Simulation summary

At the ωB97M-V//PBE0-D3(BJ) level, gaseous [AgCl]2 shows a ground-state spin multiplicity of 1.
According to ωB97M-V//ωB97X-D3(BJ), gaseous SnCp⁻ (rearranged, anion of: (cyclopentadienyl)tin) has a spin multiplicity of the ground state of 3.